transition-state theory on r2SCAN+rVV10 run on amorphous HfO2 with 6.7 OH per 100 Å² of surface, reaction Hf(NMe2)4 → HfC8H24N4(H)* (in which the surface's O-H bond parts, with what it took from the surface in brackets; Hf(NMe2)4 = tetrakis(dimethylamido)hafnium) at a full inhibitor layer of benzoic acid (bound by PhCOOH + OH* → C7H5O2* + H2O; 5.0 per nm²), less one molecule per cell,, 1.19 nm² surface unit cell, gas-phase pressure of 10 Pa (remark: not checked against measurements; from a constrained structure, not a true saddle; one patch of a glass that a learned potential made; the product can fall back, so it assumes a further step that takes 1 s; with estimated vibrations) finished: log10(net TOF / s⁻¹) at 150 °C, without competing reactions = -19.3, log10(net TOF / s⁻¹) at 250 °C, without competing reactions = -19.6, log10(net TOF / s⁻¹) at 350 °C, without competing reactions = -19.8